Simulation summary

According to r²SCAN, Li2MgPtTi2O8 (P43212) has a cell volume per atom of 10.7 A^3/atom.